Relaxed structures from a DFT study of Sn on Zn's site at the perfect basal screw dislocation in ZnO (P63mc)

They can include metastable forms and reference structures, such as a clean host or a free molecule. Learned potentials proposed many of the starting structures, and made any amorphous part.

The defect in the dipole's cell (O288SnZn287), relaxed in r2SCAN:
576
Lattice="16.8602 -15.5683 1.6174 16.7856 15.5684 -1.618 0 0 12.941" pbc="T T T"
O 23.587 7.455 -0.677
Zn 10.477 8.074 -0.651
O 12.35 7.48 -0.47
Zn 21.729 8.096 -0.484
O 21.732 10.074 -0.47
Zn 12.344 10.653 -0.461
O 21.724 4.884 -0.386
Zn 12.358 5.5 -0.397
O 17.978 7.48 -0.388
Zn 16.11 8.088 -0.378
O 16.116 10.067 -0.381
Zn 17.989 10.685 -0.379
O 16.108 4.888 -0.305
Zn 17.977 5.505 -0.301
O 17.984 12.662 -0.3
Zn 16.121 13.267 -0.279
O 12.337 2.288 -0.185
Zn 21.695 2.916 -0.212
O 17.959 2.292 -0.135
Zn 16.094 2.915 -0.128
O 16.133 -0.294 0.13
Zn 17.999 0.326 0.124
O 21.74 -0.311 0.181
Zn 12.383 0.327 0.195
O 3.927 2.28 0.208
O 17.994 -2.89 0.304
Zn 16.126 -2.266 0.299
Zn 23.563 0.348 0.324
Zn 30.138 2.947 0.252
O 12.39 -2.894 0.384
Zn 21.729 -2.285 0.397
O 10.54 -0.293 0.413
O 26.31 2.243 0.389
Zn 7.71 2.862 0.459
O 23.596 -2.889 0.612
Zn 10.533 -2.257 0.584
O 7.707 4.84 0.587
Zn 26.37 5.493 0.632
O 10.53 -5.488 0.68
Zn 23.601 -4.871 0.655
O 27.344 -5.511 0.945
Zn 24.519 8.097 0.943
Zn 6.805 -4.855 0.966
O 6.799 -2.877 1.01
Zn 27.344 -2.292 1.039
O 24.541 4.843 1.032
Zn 9.541 5.469 1.008
O 9.536 7.449 0.965
O 20.786 7.481 1.133
O 13.304 10.058 1.14
Zn 20.793 10.691 1.149
O 29.205 -2.924 1.247
Zn 4.938 -2.276 1.224
O 27.373 -0.317 1.19
Zn 24.516 2.873 1.166
O 13.301 4.882 1.22
Zn 20.782 5.508 1.232
O 15.166 7.475 1.237
Zn 13.296 8.078 1.154
Zn 18.919 8.095 1.231
O 18.924 10.072 1.237
Zn 15.172 10.672 1.237
Zn 6.785 0.352 1.288
O 9.485 2.251 1.254
O 18.916 4.887 1.316
Zn 15.169 5.498 1.315
O 15.166 12.651 1.322
Zn 18.922 13.283 1.321
O 4.942 -0.302 1.431
O 20.756 2.282 1.409
Zn 13.286 2.913 1.434
O 32.975 -0.323 1.499
Zn 1.206 0.313 1.501
Zn 29.18 0.316 1.51
O 15.152 2.295 1.489
Zn 18.897 2.915 1.483
O 15.181 -13.298 1.747
O 18.94 -0.3 1.744
Zn 15.192 0.326 1.746
Zn 18.933 -12.656 1.755
O 13.331 -0.296 1.817
Zn 20.8 0.332 1.795
O 29.158 2.272 1.814
Zn 4.875 2.912 1.828
O 18.936 -10.686 1.922
Zn 15.209 -10.044 1.93
O 15.192 -2.888 1.919
Zn 18.929 -2.272 1.922
O 13.336 -10.68 2.023
Zn 20.804 -10.061 2.004
O 15.195 -8.079 2.005
Zn 18.935 -7.464 2.009
O 18.934 -5.49 2.003
Zn 15.196 -4.86 2.008
O 20.794 -2.9 2.018
Zn 13.324 -2.266 2.001
O 24.626 -0.282 1.966
Zn 9.551 0.338 2.021
Zn 27.296 2.905 2.015
O 20.799 -8.088 2.103
Zn 13.328 -7.455 2.096
O 13.331 -5.486 2.105
Zn 20.802 -4.877 2.089
O 6.705 2.251 2.051
O 9.581 -2.883 2.205
Zn 24.552 -2.26 2.219
O 27.33 4.858 2.242
Zn 6.753 5.47 2.209
O 9.59 -8.105 2.278
Zn 24.541 -7.488 2.295
O 24.546 -5.506 2.269
Zn 9.592 -4.857 2.297
O 7.741 -5.494 2.583
Zn 26.395 -4.883 2.565
O 26.387 -2.901 2.645
Zn 7.75 -2.245 2.635
O 10.502 4.857 2.624
Zn 23.588 5.481 2.648
O 23.587 7.457 2.559
Zn 10.479 8.076 2.58
O 4 -2.9 2.839
Zn 26.36 0.32 2.848
O 23.53 2.243 2.803
Zn 12.357 5.492 2.84
O 12.347 7.469 2.769
O 17.978 7.478 2.847
Zn 21.729 8.096 2.752
O 16.115 10.065 2.85
O 21.733 10.074 2.766
Zn 12.35 10.663 2.756
Zn 30.161 -2.31 2.868
O 7.795 -0.273 2.865
Zn 10.481 2.896 2.874
O 16.109 4.884 2.932
O 21.722 4.884 2.85
Zn 17.977 5.504 2.935
Zn 16.109 8.088 2.855
Zn 17.984 10.686 2.854
O 17.977 12.663 2.933
Zn 16.111 13.274 2.94
O 30.176 -0.332 3.042
Zn 21.696 2.914 3.025
O 2.139 -0.311 3.111
Zn 4.002 0.331 3.058
Zn 32.037 0.312 3.117
O 12.338 2.287 3.051
O 17.959 2.291 3.101
Zn 16.094 2.912 3.108
O 17.991 -13.291 3.371
Zn 16.137 -12.656 3.376
O 16.133 -0.295 3.366
O 21.759 -0.306 3.413
Zn 12.384 0.326 3.431
Zn 17.999 0.325 3.36
O 3.929 2.281 3.444
Zn 30.11 2.911 3.446
O 16.132 -10.691 3.544
Zn 18.003 -10.058 3.54
O 17.993 -2.892 3.54
Zn 16.125 -2.266 3.536
Zn 23.599 0.344 3.548
O 21.743 -10.685 3.62
O 17.996 -8.087 3.626
Zn 16.131 -7.458 3.626
O 16.131 -5.486 3.627
Zn 17.999 -4.865 3.62
O 12.39 -2.896 3.621
Zn 21.737 -2.281 3.63
O 10.54 -0.294 3.649
O 26.312 2.228 3.618
Zn 12.394 -10.054 3.653
O 12.39 -8.088 3.711
Zn 21.746 -7.477 3.72
O 21.746 -5.498 3.705
Zn 12.391 -4.867 3.722
Zn 7.711 2.863 3.694
O 23.602 -2.887 3.839
Zn 10.533 -2.257 3.82
O 7.707 4.84 3.822
O 23.602 -8.118 3.913
Zn 10.524 -7.467 3.9
O 10.531 -5.493 3.917
Zn 23.605 -4.869 3.886
Zn 26.373 5.481 3.864
O 27.347 -5.511 4.173
Zn 6.806 -4.857 4.202
O 6.801 -2.878 4.246
Zn 9.542 5.469 4.241
O 9.536 7.449 4.199
Zn 24.521 8.095 4.179
Zn 27.349 -2.291 4.265
O 24.541 4.838 4.267
O 27.372 -0.322 4.435
Zn 24.53 2.864 4.391
O 20.785 7.481 4.368
Zn 13.296 8.08 4.384
O 13.303 10.059 4.368
Zn 20.792 10.691 4.383
O 29.206 -2.927 4.468
Zn 4.94 -2.276 4.459
Zn 6.789 0.353 4.523
O 9.485 2.252 4.492
O 13.302 4.882 4.458
Zn 20.781 5.508 4.468
O 15.165 7.475 4.471
Zn 18.918 8.096 4.465
O 18.924 10.072 4.469
Zn 15.171 10.674 4.464
Zn 18.921 13.283 4.548
O 20.755 2.281 4.644
O 18.915 4.887 4.553
Zn 15.17 5.499 4.55
O 15.164 12.653 4.552
O 4.947 -0.302 4.667
O 32.977 -0.319 4.72
Zn 1.199 0.315 4.727
Zn 29.212 0.302 4.655
O 15.152 2.295 4.726
Zn 13.286 2.913 4.672
Zn 18.897 2.915 4.718
O 15.184 -13.292 4.985
Zn 18.933 -12.656 4.991
O 18.944 -0.3 4.978
Zn 15.193 0.326 4.982
Zn 20.807 0.33 5.022
O 13.331 -0.296 5.053
O 29.158 2.257 5.056
Zn 4.876 2.913 5.064
O 18.936 -10.686 5.156
Zn 15.202 -10.06 5.165
Zn 20.804 -10.062 5.238
O 15.194 -8.09 5.241
Zn 18.935 -7.465 5.243
O 18.935 -5.491 5.237
Zn 15.195 -4.863 5.243
O 15.191 -2.891 5.155
O 20.797 -2.9 5.248
Zn 13.325 -2.266 5.236
Zn 18.932 -2.273 5.155
O 24.616 -0.287 5.208
Zn 27.301 2.89 5.236
O 13.336 -10.697 5.262
O 20.799 -8.089 5.337
Zn 13.329 -7.463 5.331
O 13.331 -5.492 5.341
Zn 20.803 -4.877 5.321
Zn 9.552 0.34 5.257
O 6.706 2.252 5.287
O 9.581 -2.884 5.441
Zn 24.552 -2.263 5.449
Zn 6.754 5.47 5.443
O 9.59 -8.112 5.515
Zn 24.542 -7.489 5.528
O 24.546 -5.508 5.502
Zn 9.592 -4.859 5.532
O 27.331 4.846 5.478
O 7.742 -5.496 5.819
Zn 26.397 -4.885 5.789
O 23.586 7.454 5.794
Zn 10.479 8.073 5.812
O 26.386 -2.905 5.875
Zn 7.75 -2.245 5.871
O 10.503 4.864 5.861
Zn 23.588 5.477 5.88
Zn 26.363 0.321 6.049
O 23.532 2.245 6.034
O 12.35 7.479 6.006
Zn 21.729 8.096 5.987
O 21.732 10.073 6.001
Zn 12.346 10.659 5.977
O 4 -2.9 6.073
Zn 30.159 -2.31 6.073
O 7.795 -0.273 6.102
Zn 10.482 2.901 6.11
O 21.722 4.884 6.086
Zn 12.359 5.5 6.076
O 17.978 7.48 6.083
Zn 16.109 8.09 6.087
O 16.115 10.069 6.081
Zn 17.987 10.685 6.086
O 16.108 4.887 6.17
Zn 17.977 5.505 6.17
O 17.982 12.663 6.166
Zn 16.119 13.268 6.159
O 2.141 -0.311 6.337
O 30.178 -0.333 6.259
Zn 4.004 0.332 6.29
Zn 32.038 0.312 6.326
O 12.337 2.289 6.288
O 17.959 2.291 6.337
Zn 16.095 2.915 6.345
Zn 21.697 2.914 6.257
O 17.992 -13.288 6.607
Zn 16.133 -12.659 6.603
O 16.135 -0.295 6.601
O 21.752 -0.308 6.648
Zn 18.002 0.325 6.593
Zn 12.384 0.328 6.667
O 3.929 2.281 6.679
Zn 30.114 2.911 6.656
O 16.133 -10.692 6.782
Zn 18.002 -10.06 6.774
O 17.995 -2.892 6.774
Zn 16.128 -2.266 6.769
Zn 23.589 0.345 6.776
O 21.744 -10.684 6.855
Zn 12.395 -10.066 6.881
O 12.39 -8.097 6.947
O 17.997 -8.088 6.861
Zn 16.131 -7.461 6.857
O 16.132 -5.489 6.861
O 21.744 -5.499 6.939
Zn 17.999 -4.866 6.854
O 12.389 -2.897 6.855
Zn 21.735 -2.282 6.862
O 10.54 -0.293 6.885
O 26.316 2.219 6.859
Zn 7.712 2.866 6.93
Zn 21.745 -7.478 6.954
Zn 12.391 -4.867 6.955
O 23.602 -8.118 7.147
Zn 10.526 -7.471 7.133
Zn 23.604 -4.873 7.117
O 23.599 -2.892 7.07
Zn 10.534 -2.256 7.055
O 7.709 4.844 7.058
Zn 26.372 5.482 7.092
O 10.531 -5.496 7.152
O 27.344 -5.512 7.404
Zn 6.805 -4.857 7.437
O 9.538 7.461 7.437
Zn 24.52 8.094 7.413
O 6.799 -2.878 7.481
Zn 27.339 -2.291 7.488
O 24.543 4.837 7.503
Zn 9.543 5.478 7.478
Zn 24.529 2.865 7.619
O 20.785 7.481 7.604
Zn 13.294 8.099 7.62
O 13.299 10.088 7.607
Zn 20.792 10.692 7.618
O 29.2 -2.922 7.687
Zn 4.938 -2.276 7.694
O 27.359 -0.322 7.679
O 9.485 2.254 7.727
O 13.301 4.887 7.694
Zn 20.783 5.508 7.703
O 15.162 7.486 7.706
Zn 18.919 8.097 7.701
O 18.923 10.074 7.705
Zn 15.183 10.67 7.7
Zn 29.189 0.325 7.796
Zn 6.786 0.354 7.759
O 18.916 4.887 7.788
Zn 15.168 5.507 7.785
O 15.177 12.66 7.786
Zn 18.921 13.284 7.785
O 4.943 -0.301 7.903
O 32.982 -0.322 7.938
O 20.758 2.281 7.879
Zn 13.286 2.918 7.907
Zn 1.212 0.315 7.951
O 15.151 2.296 7.961
Zn 18.898 2.915 7.953
O 15.187 -13.294 8.224
Zn 18.935 -12.655 8.223
O 18.943 -0.3 8.214
Zn 15.193 0.328 8.216
O 13.332 -0.296 8.288
Zn 20.806 0.33 8.259
O 29.165 2.246 8.297
Zn 4.875 2.913 8.3
O 18.937 -10.686 8.392
Zn 15.2 -10.057 8.398
O 15.192 -2.889 8.388
Zn 18.933 -2.272 8.389
O 24.589 -0.296 8.448
O 13.335 -10.701 8.503
Zn 20.805 -10.061 8.473
O 15.194 -8.089 8.476
Zn 18.935 -7.464 8.477
O 18.935 -5.49 8.472
Zn 15.196 -4.861 8.475
O 20.798 -2.899 8.484
Zn 13.325 -2.265 8.47
Zn 9.551 0.342 8.492
O 6.706 2.254 8.522
Zn 27.305 2.906 8.459
O 20.8 -8.089 8.573
Zn 13.33 -7.457 8.559
O 13.332 -5.488 8.574
Zn 20.804 -4.877 8.556
O 9.59 -8.113 8.75
O 24.539 -5.508 8.739
O 9.58 -2.883 8.675
Zn 24.537 -2.271 8.682
O 27.334 4.853 8.713
Zn 6.753 5.47 8.68
Zn 24.539 -7.491 8.764
Zn 9.591 -4.857 8.764
Zn 26.391 -4.9 9.018
O 23.587 7.454 9.03
O 7.741 -5.497 9.054
O 26.378 -2.912 9.097
Zn 7.749 -2.244 9.105
O 10.504 4.867 9.095
Zn 23.59 5.477 9.116
Zn 10.479 8.092 9.051
Zn 26.307 0.362 9.232
O 12.349 7.49 9.239
Zn 21.73 8.096 9.221
O 21.732 10.074 9.235
Zn 12.351 10.678 9.226
O 3.998 -2.898 9.309
Zn 30.172 -2.385 9.281
O 7.794 -0.272 9.336
O 23.537 2.24 9.271
Zn 10.482 2.904 9.345
O 21.725 4.883 9.321
Zn 12.358 5.509 9.31
O 17.978 7.481 9.318
Zn 16.11 8.09 9.324
O 16.117 10.07 9.318
Zn 17.99 10.688 9.323
O 16.107 4.891 9.403
Zn 17.977 5.505 9.405
O 17.981 12.667 9.402
Zn 16.12 13.271 9.407
O 30.186 -0.329 9.476
Zn 3.998 0.331 9.527
Zn 32.122 0.33 9.544
O 12.337 2.289 9.522
Zn 21.699 2.913 9.492
O 2.13 -0.309 9.577
O 17.959 2.293 9.571
Zn 16.094 2.918 9.579
O 17.995 -13.291 9.842
Zn 16.144 -12.649 9.826
O 16.133 -0.294 9.835
Zn 17.999 0.326 9.827
Zn 30.158 2.995 9.822
O 21.748 -0.309 9.889
Zn 12.383 0.328 9.901
O 3.927 2.28 9.915
O 16.134 -10.688 10.018
Zn 18.006 -10.056 10.008
O 17.995 -2.891 10.009
Zn 16.127 -2.266 10.004
Zn 23.581 0.342 10.028
O 21.743 -10.684 10.091
Zn 12.388 -10.037 10.103
O 17.997 -8.086 10.096
Zn 16.133 -7.453 10.088
O 16.132 -5.483 10.095
Zn 18.001 -4.864 10.088
O 12.39 -2.895 10.089
Zn 21.733 -2.283 10.101
O 10.54 -0.293 10.119
O 26.332 2.208 10.089
O 12.389 -8.077 10.18
Zn 21.744 -7.477 10.19
O 21.743 -5.498 10.175
Zn 12.392 -4.865 10.189
Zn 7.712 2.865 10.165
O 23.601 -2.889 10.314
Zn 10.533 -2.256 10.289
O 7.708 4.843 10.293
Zn 26.371 5.495 10.323
O 23.601 -8.117 10.384
Zn 10.521 -7.46 10.366
O 10.53 -5.489 10.386
Zn 23.603 -4.872 10.357
O 27.347 -5.484 10.647
Zn 24.519 8.099 10.648
Zn 6.805 -4.855 10.671
O 6.799 -2.877 10.715
Zn 27.302 -2.383 10.725
O 24.548 4.832 10.738
Zn 9.542 5.477 10.711
O 9.537 7.46 10.667
O 20.785 7.481 10.838
O 13.3 10.092 10.842
O 29.21 -2.862 10.933
Zn 4.938 -2.276 10.929
O 27.338 -0.345 10.922
Zn 24.518 2.862 10.859
O 13.301 4.887 10.925
Zn 20.782 5.509 10.937
O 15.161 7.488 10.942
Zn 13.294 8.101 10.857
Zn 18.919 8.097 10.936
O 18.923 10.074 10.941
Zn 15.187 10.663 10.942
Zn 20.793 10.692 10.854
Zn 6.784 0.354 10.993
O 9.485 2.253 10.96
O 18.916 4.888 11.022
Zn 15.167 5.508 11.021
O 15.186 12.654 11.028
Zn 18.921 13.284 11.025
O 4.94 -0.301 11.138
Sn 29.207 0.293 11.113
O 20.757 2.282 11.113
Zn 13.286 2.918 11.14
O 32.961 -0.315 11.191
Zn 1.206 0.314 11.198
O 15.151 2.296 11.195
Zn 18.897 2.916 11.187
O 18.937 -0.3 11.448
O 15.188 -13.295 11.457
Zn 18.934 -12.655 11.461
O 13.331 -0.296 11.522
Zn 15.192 0.327 11.451
Zn 20.796 0.332 11.495
O 29.166 2.275 11.497
Zn 4.875 2.913 11.534
O 18.936 -10.685 11.628
Zn 15.217 -10.034 11.634
O 15.193 -2.888 11.623
Zn 18.93 -2.272 11.626
O 13.339 -10.663 11.729
Zn 20.805 -10.061 11.709
O 15.197 -8.072 11.711
Zn 18.935 -7.463 11.713
O 18.934 -5.489 11.708
Zn 15.197 -4.86 11.711
O 20.795 -2.901 11.721
Zn 13.325 -2.265 11.705
O 24.613 -0.29 11.694
Zn 9.55 0.34 11.726
Zn 27.236 2.936 11.716
O 20.799 -8.088 11.809
Zn 13.329 -7.451 11.798
O 13.331 -5.483 11.81
Zn 20.802 -4.878 11.793
O 6.705 2.252 11.756
O 9.579 -2.881 11.91
Zn 24.538 -2.269 11.931
O 27.334 4.864 11.946
Zn 6.753 5.47 11.915
O 9.59 -8.105 11.984
Zn 24.538 -7.49 12
O 24.541 -5.506 11.976
Zn 9.591 -4.855 12.001
O 7.741 -5.493 12.289
Zn 26.388 -4.898 12.28
Zn 7.749 -2.244 12.34
O 10.502 4.864 12.329
Zn 23.589 5.479 12.349
O 26.381 -2.907 12.36
O 3.998 -2.899 12.544
O 23.532 2.242 12.51
Zn 30.179 -2.411 12.594
O 7.793 -0.272 12.57
Zn 26.262 0.336 12.625
Zn 10.481 2.901 12.579
O 30.166 -0.344 12.749
O 2.13 -0.31 12.815
Zn 3.998 0.331 12.763
Zn 32.105 0.32 12.832
O 17.988 -13.291 13.078
Zn 16.138 -12.645 13.075
Zn 18.007 -10.055 13.246
O 16.133 -10.685 13.252
O 21.743 -10.684 13.326
O 17.996 -8.085 13.332
Zn 16.134 -7.45 13.331
O 16.132 -5.48 13.332
Zn 18.001 -4.863 13.325
Zn 12.396 -10.039 13.352
O 12.39 -8.079 13.416
Zn 21.745 -7.477 13.426
O 21.743 -5.498 13.412
Zn 12.392 -4.864 13.426
O 23.602 -8.117 13.62
Zn 10.522 -7.461 13.603
